DFT results

Task: estimate the r2SCAN result for Y2Pt4GaGe3 [P-4m2].
Answer: B$_0$ 146 GPa

Task: estimate the HSE06 result for Fe$_2$NdBaO$_5$ [Pmma] (remark: 4f moments left out).
Answer: size of the largest magnetic moment inside any iron atomic sphere 3.78 μB and size of the largest magnetic moment inside any oxygen atomic sphere 0.15 μB